With r²SCAN, we obtain for an H on metal at an O vacancy holding one H (charge +1) in reduced-density amorphous InGaZnO₄ (ρ = 5.24 g cm⁻³) (remark: such values missed their lab check, which had only other elements; a learned potential made the glass; some sites aren't minima in HSE06; some sites include a lasting rearrangement of the glass) a size of the quadrupole coupling C_Q of ²H (mean over the 7 sites where it's bonded to 1 Ga and 1 Zn) of 0.081 MHz, a size of the quadrupole coupling C_Q of ²H (mean over the 3 sites where it's bonded to 2 In) of 0.058 MHz and a size of the quadrupole coupling C_Q of ²H (mean over the 7 sites where it's bonded to 1 In and 1 Zn) of 0.055 MHz.